First-principles data

crystal & space group & method & splitting between the top valence band and the next same-spin band [eV] \\
\hline
NiGa2MoO6 & C2/c & r²SCAN+U & 0.01 \\